Computed values

Calculations on Nb3Al5 (Pmmm) with PBEsol yield a density of states within about 0.4 eV of the Fermi energy of 0.519 states/eV per atom.